compound, case, theory, remark, E(-1/-2) − E_V in terms of the 4H-SiC valence band edge [eV]
a Si vacancy with added 2 H near the interface of SiO2 on the polar faces of 4H-SiC, "0.7 Å into the 4H-SiC from interface 1, the Si face, (0001), of 4H-SiC against SiO2", TASK, one site in one model; the same calculation in HSE06 missed its lab check, 1.51